Q: What does DFT (r2SCAN) give for C1 (CaF2-type) CoSi₂ with Ta substituted on Si sites at the Σ11 (113)[1-10] symmetric tilt grain boundary (Si-site substitution at the site of greatest compression, GB area per solute 0.94 nm²) (remark: not checked against measurements; the solute relaxes over 1 Å off that site)?
A: The bulk-to-segregation-site energy difference for the solute, substitutional in bulk CoSi₂ as reference (negative = exothermic segregation) is 0.19 eV.

Task: estimate the DFT (r2SCAN) result for Cu substituting for Co at the coincidence interface of Si-terminated CoSi2(111) with Ta-terminated WC-type TaN(0001) (substituting on the most open Co site, one solute atom per 0.86 nm², matched at 7:12 surface cells, rotated by 10.9°, TaN strained by -2.2% and -2.2%) (remark: not checked against measurements; an idealized interface, with no sites tried inside the TaN).
Answer: bulk-to-segregation-site energy difference for the solute, substitutional in bulk CoSi₂ as reference (negative = exothermic segregation) 0.14 eV